Computed values

1. A-lanthanum sesquioxide, Si dopant on a La site, charge 0, spin 1/2, about Cs symmetry: HSE06 (remark: this charge is never the stable one; probably depends on the cell's size) net spin on all the La atoms 0.54 electrons, net spin on all the O atoms 0.46 electrons, net spin on all the Si atoms 0.00 electrons
2. the reaction AlH3Cl* → AlH2Cl* + H* on Mo(110): harmonic transition-state theory on RPBE//rev-vdW-DF2 (remark: the path may not begin at the reactant's pose; no saddle was found on the path) log10 of the backward rate constant in s⁻¹ (300 °C, per site at unit coverages) 5.1
3. gas-phase reaction between WOF<sub>4</sub> and GeH<sub>3</sub> yielding WOF<sub>3</sub> and GeH<sub>3</sub>F by abstraction: transition-state theory with Eckart tunneling on ωB97M-V//ωB97X-D3(BJ) (remark: not checked against measurements; strong spin-orbit coupling is left out) log10 of the rate constant in cm³ molecule⁻¹ s⁻¹ (100 °C, high-pressure limit) -16.8, log10 of the rate constant in cm³ molecule⁻¹ s⁻¹ (200 °C, high-pressure limit) -15.9, log10 of the rate constant in cm³ molecule⁻¹ s⁻¹ (300 °C, high-pressure limit) -15.4, log10 of the rate constant in cm³ molecule⁻¹ s⁻¹ (400 °C, high-pressure limit) -14.9
4. pristine p(2×2)-reconstructed Ge(100) with buckled dimers, Al atom (in CH3Al; bonded to C, and to 3 Ge of the surface) of the adsorbed product of the step AlMe2* → AlMe* + Me* (earlier: AlMe3 monomer dissociates at its bond to Me), coverage 0.78 per nm²: HSE06 ΔSCF on r²SCAN+rVV10 geometries (remark: not checked against measurements; the product may have lower forms) core-level Al 2p3/2 binding-energy shift (relative to Al bonded to 3 C in gaseous AlMe3) -1.47 eV
5. interfacial Cr at coincident Ru(0001)/TaN(0001) (WC type, Ta-terminated), most stable site, one solute atom per 1.01 nm², matched at 16:13 surface cells, rotated by 13.9°, TaN strained by 2.2% and 2.2%: r²SCAN (remark: an idealized interface, with no sites tried inside the TaN) shortest Cr-Ru distance from the solute 2.51 Å, Bader charge of the Cr solute 0.86 e, Hirshfeld magnetic moment of the Cr solute 2.00 μB, Voronoi volume of the Cr solute 13.3 Å³
6. FE Hf<sub>0.5</sub>Zr<sub>0.5</sub>O<sub>2</sub>(111) (Pca2_1) between (111)-oriented iridium plates with no voltage across them, 6 cation planes thick, ordered alloy, fcc Ir strained to fit the film, abrupt single-domain model, polarization counted from cubic fluorite, with 1/2 O added for each outermost cation at its top interface, polarized toward the top interface: TASK on r²SCAN+rVV10 geometries (remark: not checked against measurements) shift of the top interface's electron barrier from the stoichiometric interface's 0.43 eV
7. 4H-SiC (P63mc), vanadium (V, which isn't a vacancy) on Si's site next to a vacancy of Si, 4H polytype, charge -1, spin 1, on the hexagonal site of Si and the quasi-cubic site of Si, about Cs symmetry, nucleus: V with 4 C at 1.77 to 2.01 Å, part of the defect, 3.1 Å from the atom with the most spin: HSE06 (remark: not checked against measurements) quadrupole coupling eQVzz/h of ⁵¹V 6.95 MHz, field-gradient asymmetry η 0.21
8. InGaZnO<sub>4</sub> (space group R3m) with 1.56% Br substitution on the O sublattice (7.7×10²⁰ cm⁻³), crystal with Ga and Zn in separate layers, periodic array of neutral dopants, site beside 1 Ga and 3 Zn, at the undoped r2SCAN lattice, no spin-orbit coupling: TASK on r²SCAN geometries (remark: not checked against measurements) shift of the valence band edge on doping (aligned at the host's cores) -0.087 eV, spectral weight kept by the valence band edge 88 %, share of the valence band edge on Br 0.9 %, shift of the conduction band edge on doping (aligned at the host's cores) -0.046 eV, spectral weight kept by the conduction band edge 98 %, share of the conduction band edge on Br 0.5 %
9. clean α-quartz SiO<sub>2</sub>(0001) with siloxane-bridge termination, etch step (*O)3SiF + HF(g) → (*O)2SiF2 + *OH (HF breaking the Si-O back bond; once the site has reacted with 1 HF), 1.44 nm² cell: RPBE//r²SCAN+rVV10 (remark: not checked against measurements) adsorption energy before reaction (negative if bound) -0.05 eV, reaction energy (from the separated reactants to the product) 0.45 eV, reaction energy (from the separated reactants to the product, at the best site found) -0.07 eV
10. bare cubic TaN(100), distorted, C atom (bonded to 2 H, N and C; one of 4 alike) of intact adsorbed Zr(NEtMe)4, coverage 0.65 per nm²: PBEsol ΔSCF on r²SCAN+rVV10 geometries (remark: not checked against measurements; the thin slab distorts; the surface is metastable, as it has a lower form; the slab is probably too thin, so it may be 0.4 eV off; the hole is probably overscreened in this small cell) core-level C 1s binding-energy shift (relative to C bonded to 2 H, N and C in gaseous Zr(NEtMe)4, after adding the adsorbate-free surface's work function) -0.95 eV
11. monoclinic HfO2 (P21/c), C on O's site next to W on Hf's site, charge +1, spin 1/2, on the O site with 4 Hf at a mean 2.20 Å, about C1 symmetry: PBEsol on HSE06 geometries (remark: this charge is never the stable one) net spin on all the C atoms 0.60 electrons, net spin on all the Hf atoms 0.09 electrons, net spin on all the O atoms 0.31 electrons, net spin on all the W atoms 0.01 electrons
12. the reaction Ru(tmm)(CO)3* → Ru(CO)3* + tmm* on Ru(10-15) precovered with 8.9 CO per nm², 1.69 nm² cell, tmm: trimethylenemethane: rev-vdW-DF2 (remark: this method missed its lab check on clean surfaces' barriers; an adsorbed state may be short-lived; the saddle has no imaginary mode on a rigid slab) activation barrier from the adsorbed reactant 0.76 eV
13. the second transition state in the aqueous cleavage of the Ge-O bond of Ge(OH)3-OH by F⁻, 3 further explicit waters, etchant at 1 mol/L, associative path; at this point: Ge-O breaks and 2 H transfers: ωB97M-V/SMD//B3LYP-D4 Ge-O Wiberg bond order (bond to the leaving group) 0.09, intrinsic atomic orbital charge on the central Ge 1.79 e, intrinsic atomic orbital charge on the leaving O -0.81 e
14. aqueous acid attack by H<sub>3</sub>O⁺ on cluster-modeled MoO<sub>3</sub> (MoO<sub>2</sub>(OH)-OMoO<sub>2</sub>OH) with hydrolytic Mo-O bond rupture, no further explicit waters, etchant at 1 mol/L, hydrolysis: ωB97M-V/C-PCM//B3LYP-D4 (remark: this method missed its lab check; in ωB97M-V/SMD it lies below a neighboring minimum, so is no barrier from that side; includes the metal's uptake of water; the metal may hold too few waters; with so few waters the separated reactants lie too high, so the etchant seems too reactive; forms with a further bridge, which can be much lower, were left out) Gibbs energy of the transition state relative to the separated reactants (Mo-O breaks, 25 °C) 52.7 kJ/mol
15. molybdenum interstitial in amorphous Ti<sub>37</sub>Al<sub>27</sub>C<sub>36</sub>, relaxed from the largest voids, mean over sites: RPBE on r²SCAN geometries (remark: not checked against measurements; a learned potential made the glass; an estimate, as the glass settled further at some sites) solution energy (against bulk Mo) 0.39 eV
16. adsorbed Co(CO)<sub>4</sub> on Si-terminated CoSi<sub>2</sub>(111) carrying 5.4 pre-adsorbed Co per nm², 1.12 nm² cell: r²SCAN+rVV10//rev-vdW-DF2 (remark: the same calculation in rev-vdW-DF2 missed its lab check on clean surfaces; may include the slab's own magnetism; an adsorbed state may be short-lived; it may split as it lands) adsorption energy (negative if bound) -3.31 eV, change in adsorption energy from the clean surface (positive if weaker) -1.23 eV
17. amorphous In-Zn oxide (In:Zn = 1:5), 78 O atoms, defect-free, quenched sample 6: r²SCAN (remark: not checked against measurements; a learned potential made the glass) mean initial-state O 1s binding-energy shift (of the 3 bonded to 2 In and 1 Zn, relative to the mean of all) -0.32 eV, mean initial-state O 1s binding-energy shift (of the 11 bonded to 2 In and 2 Zn, relative to the mean of all) 0.02 eV, mean initial-state O 1s binding-energy shift (of the 4 bonded to 1 In and 2 Zn, relative to the mean of all) -0.39 eV, mean initial-state O 1s binding-energy shift (of the 31 bonded to 1 In and 3 Zn, relative to the mean of all) 0.04 eV, mean initial-state O 1s binding-energy shift (of the 27 bonded to 4 Zn, relative to the mean of all) 0.05 eV
18. interstitial O near the a-HfO<sub>2</sub>/a-In<sub>2</sub>O<sub>3</sub> interface, 0.3 Å into the amorphous HfO2 from interface 2, bonded to 1 Hf + 2 O at charge +2, bonded to 3 Hf at charge -2: HSE06 (remark: one site in one model; the glass itself may hold the carrier; this method missed its lab check; includes rebonding) mass-weighted displacement ΔQ between the charge states (+2/0) 16.6 amu^½ Å
19. otherwise hydrogen-covered silicon (110) face, gain peak (mostly the Si-H stretch of SiH bonded to three Si; the higher in wavenumber of 2 such) in the infrared difference spectrum (after less before, reacting groups only, field normal to the surface, 20 cm-1 line width) of the step H2O(g) → OH* + H* (at two bonded surface atoms (bare Si and bare Si)), 1.3 nm² cell: r²SCAN+rVV10 (remark: the product may have lower forms) harmonic wavenumber 2150 cm-1
20. amorphous In-Ga oxide (In:Ga = 2:1), O atom (bonded to 1 In and 2 Ga at 1.86 to 2.15 Å) (the higher in coupling of 2 such), defect-free, quenched sample 4: r²SCAN (remark: such values missed their lab check; a learned potential made the glass) quadrupole coupling C_Q of ¹⁷O 6.28 MHz, field-gradient asymmetry η 0.55
21. tausonite (strontium titanium trioxide), Ag in an interstitial position: r²SCAN (remark: the spin is unsure; a lower state may be missing) unpaired electrons (charge +3) 0.0, unpaired electrons (charge +2) 1, unpaired electrons (charge +1) 0.0, local moment on the Ag atom (charge +2, in its PAW sphere) 0.34 μB
22. monoclinic zirconium(IV) oxide (P2<sub>1</sub>/c), Ge dopant on a Zr site adjacent to a Hf dopant on a Zr site, charge -2, atom: Ge with 3 O at 1.94 to 2.03 Å, part of the defect: HSE06 ΔSCF on r²SCAN geometries (remark: such values missed their lab check) core-level Ge 2p binding-energy shift (relative to Ge on Zr's site at charge 0) -2.28 eV
23. zinc-blende gallium monoarsenide (F-43m), O in an interstitial position, charge -2: HSE06 (partly with r²SCAN force constants) + T-matrix (remark: not checked against measurements; the defect's scattering is probably a little low; a charged defect's resonance can depend on the cell's size) lowest resonant phonon-scattering frequency (sharp or broad, from the scattering phase shifts) 2.6 THz
24. BN (F-43m), C on B's site next to a vacancy of B, charge +1, spin 3/2, about Cs symmetry, nucleus: B with 4 N at 1.53 to 1.58 Å, 1.53 Å from the atom with the most spin: DD-PBE0 on HSE06 geometries isotropic ¹¹B hyperfine coupling a -6.49 MHz, axial ¹¹B hyperfine coupling b (A∥ = a + 2b) 1.08 MHz, quadrupole coupling eQVzz/h of ¹¹B 0.28 MHz, net spin on the atom (in its Voronoi cell) -0.004 electrons
25. an O vacancy holding one H in amorphous In-Ga-Sn oxide (In:Ga:Sn = 1:1:1): DD-PBE0 (remark: a learned potential made the glass; not checked against measurements; in r2SCAN it would probably ionise first at some sites) standard deviation over sites of the lowest single-hop barrier (charge +1, from H on metal to a hydroxyl) 0.53 eV
26. one chlorine atom on free-standing monolayer hexagonal BN with a four-atom pore made by removing one B and its three neighbours: HSE06-D3(BJ) on r²SCAN+rVV10 geometries (remark: r2SCAN+rVV10 missed the one such barrier measured; bonds of the sheet break open; only between two bound sites, not for getting free; leaving the opening costs more; partly strain, at r2SCAN+rVV10's lattice constant) barrier to pass through the sheet from where it lands 0.83 eV
27. an O vacancy with added H near the interface of amorphous SiO2 on β-Ga2O3(-201), 1.0 Å into the β-Ga2O3 from interface 1: HSE06 (remark: one site in one model; the passivant doesn't stay bonded at the defect; a nearby site is lower; a lower state of another sort isn't counted; includes a wider rearrangement of the stack; its depth differs with its charge; this method missed its lab check) transition level above valence band of β-Ga2O3 (+3/+1) 2.40 eV
28. bare MgO(100), ligand transfer O* + PF5 → O-PF4* + F*, which hands F to a top Mg atom (originally bonded to 5 O), 1.41 nm² cell: r²SCAN+rVV10 (remark: includes a rearrangement of the surface) length of the new F-Mg bond in the product 2.02 Å, length of the new P-O bond in the product 1.53 Å
29. hydrogenated amorphous SiC with 42 atomic percent hydrogen (simulated as Si<sub>40</sub>C<sub>44</sub>H<sub>60</sub>), reaction Si-C + HBr → Si-Br + H-C of one molecule with one Si-C bond, at one 1.9 Å bond picked for a low transition state, with the attacked Si bonded to 4 C, and the leaving C to 4 Si at angles of 84°, 104° and 136° to the bond: r²SCAN on r²SCAN+rVV10 geometries (remark: not checked against measurements; the glass is a bond-switching model; the molecule is no longer intact at the start) energy of the molecule beside the bond before it reacts (relative to the free gas and the empty glass) 0.35 eV
30. cubic diindium trioxide, Te dopant on an O site, net spin 1 μB at charge +1 and 0 μB at charge 0: HSE06 + one-dimensional multiphonon theory (remark: one charge is never the lowest (negative U); the host also self-traps holes; from an extrapolated curve; depends on where the coupling is taken; such values missed their lab check badly, and real capture can be far faster) direct multiphonon capture cross-section at 300 K (hole capture at charge 0) 5.9e-20 cm², direct multiphonon capture cross-section at 150 K (hole capture at charge 0) 8.1e-21 cm², direct multiphonon capture cross-section at 450 K (hole capture at charge 0) 3.3e-19 cm², direct multiphonon capture coefficient at 300 K (hole capture at charge 0) 3.1e-13 cm³/s, activation energy of the capture cross-section near 300 K (hole capture at charge 0) 0.10 eV
31. amorphous ternary oxide containing gallium and zinc in a mole ratio of 5 to 1, O atom (bonded to 2 Ga and 1 Zn; 3.36 Å from the defect) at interstitial H (charge -1; as a hydroxyl; nearest metals Ga at 2.4 Å, Ga at 2.6 Å, Ga at 2.7 Å, Zn at 3.0 Å and Ga at 3.2 Å): r²SCAN (remark: not checked against measurements; a learned potential made the glass; metals trap two of the electrons; without the cell's charged background, about 0.2 eV higher per unit of positive charge; with the core hole its sign may differ) initial-state O 1s binding-energy shift (relative to its element's mean in the defect-free film) -0.38 eV, initial-state O 1s binding-energy shift (relative to the same atom without the defect) 0.06 eV
32. amorphous ternary oxide containing gallium and zinc in a mole ratio of 1 to 5, Zn atom (bonded to 4 O; 3.79 Å from the defect) at interstitial H (charge -1; as H on metal; nearest metals Zn at 1.6 Å, Ga at 2.6 Å, Zn at 2.7 Å, Zn at 3.0 Å and Ga at 3.0 Å): HSE06 on r²SCAN geometries (remark: such values missed their lab check; a learned potential made the glass; usually not the lowest form at this charge; includes a lasting rearrangement of the glass) quadrupole coupling C_Q of ⁶⁷Zn 10.9 MHz